Simulation summary

* Ba3CaRu4O12 (space group Amm2): DFT (r2SCAN) (remark: doubtful: it includes the strain energy of another functional's geometry) enthalpy of mixing ΔH_mix from the Pnma end members CaRuO₃ and BaRuO₃ 16.59 meV atom⁻¹